Computed values

Compound, Space group, Case, Theory, Result
Gd3NiAlO7, P63, (11-20) surface, r2SCAN, r2SCAN energy change on adsorption of CH₄ without dissociation -0.33 eV
Cs₅InC₃N₆, "P1, no. 1", -, r2SCAN, total magnetic moment per atom 0.0 μB per atom